Formula, Space group, Case, Method, Result
Sc₃ZrN₄, Cmmm, using the Sc₃TiN₄ cell parameters, hybrid DFT (HSE06), "near-Fermi-level density of states (DOS, window half-width ≈ 0.2 eV) 0.112 states/eV per atom"
TiPtS₂Se₂, P3m1, -2% [11̄00] uniaxial strain, rVV10, "near-Fermi-level density of states (DOS, window half-width ≈ 0.2 eV) 0.206 states/eV per atom; strain energy per atom 2.857 meV/atom; applied uniaxial stress (σ > 0 for tension) -2.124 GPa"
W3MoSi8, P4/mmm, -, DFT (r2SCAN), formation energy from the elements -0.35 eV atom⁻¹
In3Al2P3Sb2, R3m, -, r2SCAN+D3(BJ), mean atomic volume 26.7 Å³/atom
SnSi3, Pmmn, "-4.5% uniaxial strain along [010], other dimensions held", CAM-B3LYP, theoretical band gap 3.40 eV
MnCo₃Ga₄, P4/mmm, +1% [001] uniaxial strain, hybrid DFT (HSE06), mean atomic volume 13.0 Å³/atom
CaLiScIn, F4̄3m, -, hybrid DFT (HSE06), "near-Fermi-level density of states (DOS, window half-width ≈ 0.2 eV) 0.537 states/eV per atom; ⟨vF⟩ 4.130 10⁵ m/s; G_VRH 30.19 GPa; Hill Young's modulus EH 73.21 GPa; elastic modulus C11 67.82 GPa; elastic modulus C12 29.70 GPa"
CdAg₂ZrS₄, I4̄, -, OFR2, electron band mass 0.67 m₀